Calculated properties

compound & space group & theory & result \\
\hline
YHf$_2$Ga$_2$ & P4/mbm & DFT-r2SCAN & volume 20.6 Å³/atom \\
Sc$_3$Cu$_4$Sn$_2$Si$_2$ & Immm & DFT-r2SCAN & real part of the dielectric function at 633 nm 7.8; ε″(633 nm) 21 \\